Simulation summary

We ran optB88-vdW//rev-vdW-DF2 on the conversion of adsorbed WOF4 and adsorbed zinc into adsorbed WOF3 and adsorbed ZnF on W(110) (remark: the same calculation in rev-vdW-DF2 missed its lab check; only an estimate, as no saddle converged; the top lies below the separated reactants or products) and found that its activation energy relative to the separately adsorbed reactants is -0.21 eV.
When the reaction 1/2 [RhCl(PF3)2]2(g) + 1/2 chd(g) → Rh(s) + 1/2 C6H6(g) + 2 PF3(g) + HCl(g) (chd: 1,3-cyclohexadiene) is calculated with ωB97M(2) with measured sublimation enthalpies (remark: the same calculation in ωB97M-V missed its lab check), the ΔHr at 298 K is 0.95 eV.
When an anti-aligned PtS2-on-HfS2 bilayer under in-plane interlayer translation from the AbC AcB to the AbC BaC registry (sites lettered from the bottom, anions in capitals, strained to a common lattice) is calculated with r²SCAN+rVV10 (remark: not checked against measurements), the sliding barrier (out of AbC AcB stacking) is 20.52 meV per unit cell, the sliding barrier per area (out of AbC AcB stacking) is 1.856 meV/Å², the sliding barrier (out of AbC BaC stacking) is 9.87 meV per unit cell and the peak interlayer shear stress (out of AbC AcB stacking) is 404 MPa.
When the aq. reaction forming SiF(OH)3 plus Si(OH)(OSiH3)3 from HF plus Si(OH)3(OSi(OSiH3)3) (undissociated molecules at 1 mol/L in pure water, no explicit solvent) is calculated with ωB97M-V/SMD//B3LYP-D4 (remark: checked against only a few measurements; the continuum hydrates HF too weakly), the reaction free energy at 25 °C is -29.6 kJ mol⁻¹ and the electronic reaction energy is -10.3 kJ mol⁻¹.
When a Ga atom (bonded to 5 O at 1.88 to 2.02 Å) (the higher in coupling of 2 such) in amorphous ternary oxide containing indium and gallium in a mole ratio of 1 to 5 (defect-free, quenched sample 2) is calculated with r2SCAN meta-GGA (remark: such values missed their lab check; a learned potential made the glass), the ⁷¹Ga NMR quadrupolar coupling parameter C_Q is 22.3 MHz and the electric field gradient asymmetry parameter is 0.31.
We ran transition-state theory on rev-vdW-DF2//r²SCAN+rVV10 (no better than guessing on published processes) on the initial uptake of MoCl5 after the inhibitor tris(dimethylamino)(methyl)silane (100 Pa; a full layer wherever it stays) on bare W(110) vs. amorphous Si3N4, NH2 and NH densities 4.3 and 4.3 nm⁻² (precursor at 10 Pa) (remark: this method missed its lab check on sticking probabilities; first steps on ideal surfaces, not a film's selectivity; one patch of a glass that a learned potential made; the limits are for a further step that takes 1 s or no time; the slab has a lower form; this approach missed its lab check on selectivity; uptake on Si3N4 may be too high; uptake on W(110) may be too high) and found that its lower bound on the base-10 logarithm of the uptake rate on W(110) relative to Si3N4 at 550 °C is 0.4 and its maximum log10 ratio of uptake rates, W(110) over Si3N4, at 550 °C (upper bound) is 1.4.
When the reaction F* + HfCl4 → Cl* + HfFCl3 on F/NH-terminated amorphous Si3N4 (4.3 F nm⁻², 4.3 NH nm⁻²) (1.16 nm² cell, gas at 10 Pa) is calculated with transition-state theory on rev-vdW-DF2//r²SCAN+rVV10 (remark: this method missed its lab check on sticking probabilities; its edge-sharing tetrahedra may be unusually reactive; one patch of a glass that a learned potential made; the slab has a lower form), the log10 of the surface reaction rate constant relative to the adsorbed state, k in s⁻¹, T = 250 °C is 1.7.
When one N2 molecule in OSG (SiCOH) with one methyl group per three Si atoms (modeled as Si30C10O55H30) (at one cell's lowest site, centred 3.42 Å from the nearest atom of the undisturbed glass, closest contact N to H 3.15 Å) is calculated with PBE0-D3(BJ) on r²SCAN+rVV10 geometries (remark: not checked against measurements; the glass is a bond-switching model), the E(host + dissolved gas) − E(host) − E(free gas) is -0.26 eV.
We ran DFT-LDA on tetragonal (P42/nmc) Hf0.5Zr0.5O2:Ba with Ba at a cation-site fraction of 6.25% and compensating V_O at an O-site fraction of 3.12% (clamped to the polar phase's (001) plane at -2% biaxial strain, in its own lowest orientation, one quasi-random Hf15Zr15Ba2O62 cell) (remark: the same calculation in r2SCAN+rVV10 missed its lab check; the tetragonal cell is distorted, and is tetragonal only on average) and found that its direction-averaged clamped-strain static permittivity is 26.6, its zero-frequency relative permittivity along the film normal at constant strain, with the tetrad axis parallel to the normal is 24.2, its smallest eigenvalue of the static εr tensor at zero strain change is 23.1, its intermediate principal static dielectric constant at constant strain is 26.7 and its largest principal low-frequency dielectric constant, clamped (fixed strain) is 30.0.
We ran HSE06 on r²SCAN geometries on an O atom (bonded to 1 In, 1 Ga and 1 Zn; 3.44 Å from the defect) at an O vacancy (charge +2; the missing O was bonded to 1 In, 2 Ga and 1 Zn; nearest metals Ga at 2.1 Å, In at 2.2 Å, Ga at 2.3 Å, Zn at 2.4 Å and Ga at 3.6 Å) in non-crystalline InGaZnO4 formed by cooling at 270 kelvin per picosecond (remark: such values missed their lab check; a learned potential made the glass) and found that its ¹⁷O quadrupolar coupling constant C_Q is 5.19 MHz.
We ran r²SCAN-D4//ωB97X-D3(BJ) on the gas-phase dissociative electron attachment e⁻ + CH2CN → CN⁻ + CH2 (parent molecule: cyanomethyl radical) (remark: not checked against measurements) and found that its thermochemical threshold at 0 K is 2.13 eV.
We ran r²SCAN+rVV10//rev-vdW-DF2 on Hdmap adsorbed on Al/Ni-terminated NiAl(110) (Hdmap: 1-dimethylamino-2-propanol) (remark: the same calculation in rev-vdW-DF2 missed its lab check) and found that its energy of adsorption (negative = exothermic) is -1.21 eV and its formation energy relative to CH4(g), H2O(g), NH3(g) and H2(g) is 3.87 eV.
We ran ωB97M-V//ωB97X-D3(BJ) on gaseous AlBr3(CO) (name: tribromo(carbonyl)aluminium) and found that its C(2p) character of the attached electron's orbital at the anion's equilibrium geometry is 54 %, its O(2p) character of the attached electron's orbital at the anion's equilibrium geometry is 27 %, its Br(4p) character of the attached electron's orbital at the anion's equilibrium geometry is 7 %, its fraction of the excess-electron orbital not spanned by the occupied free-atom shells at the anion equilibrium geometry is 6 % and its RMS radius of the excess-electron orbital in the relaxed anion is 1.7 Å.
We ran PBEsol on rescaled r²SCAN geometries (VASP) on Zr substituting for Ge at an extrinsic stacking fault (ESF) on (111) in Ge [Fd-3m, cubic] (charge 0, relative to its site in the bulk) (remark: not checked against measurements; a lower structure may be missing) and found that its relative energy of the site with local cubic stacking at a distance of 1.2 Å from the middle of the fault is -0.492 eV and its E_site at d = 2.0 Å from the fault center (hexagonal layer) is 0.150 eV.
When initially bare Si0.5Ge0.5(100), with buckled dimers (p(2×2)), after adsorbing 4.9 HF per nm² (1.23 nm² cell) is calculated with RPBE//r²SCAN+rVV10 (remark: a rebuilt layer, which a real surface needn't reach; one random arrangement of the alloy; r2SCAN+rVV10 missed its lab check on level shifts), the shift of the vacuum level from the unmodified surface, relative to the potential deep in the slab is 0.50 eV.
We ran r²SCAN+rVV10 on t-phase ZrO2 (space group P42/nmc) (clamped to the polar phase's (111) plane at 0% biaxial strain, in its own lowest orientation) (remark: this method missed its lab check) and found that its total energy difference with respect to the Pca2_1 ferroelectric film is 27.8 meV per formula unit.